Task: estimate the optB88-vdW//rev-vdW-DF2 result for the reaction IrCp(CO)* → Ir(CO)* + (Cp)* on Ir(111) (remark: the same calculation in rev-vdW-DF2 missed its lab check).
Answer: transition-state energy relative to the adsorbed reactant 0.60 eV

Q: What does r2SCAN+rVV10//rev-vdW-DF2 give for the loss of one O atom from adsorbed COOH to the Rh(111) surface, leaving COH* and O* (remark: the same calculation in rev-vdW-DF2 missed its lab check; the slab's lower magnetic state isn't used)?
A: The transition-state energy relative to the adsorbed reactant is 1.59 eV.

Q: What does r2SCAN+rVV10//rev-vdW-DF2 give for the reaction Ru(MeCp)2* → Ru(cyclo[C(CH2)CHCHCHCH])(MeCp)* + H* on Ru(0001) (remark: the same calculation in rev-vdW-DF2 missed its lab check)?
A: The transition-state energy relative to the adsorbed reactant is 0.41 eV and the E$_{a}$,app (from the gas-phase reactant) is -1.23 eV.

Q: What does r2SCAN+rVV10//rev-vdW-DF2 give for (CH$_{3}$)$_{3}$CNH$_{2}$* dissociation into CH$_{3}$C(CH$_{3}$)CH$_{3}$* + NH$_{2}$* on the nitrogen-terminated (10-11) surface of ε-TaN (remark: the same calculation in rev-vdW-DF2 missed its lab check; further bonds break past the saddle)?
A: The transition-state energy relative to the adsorbed reactant is 1.28 eV and the E$_{a}$,app (from the gas-phase reactant) is -0.87 eV.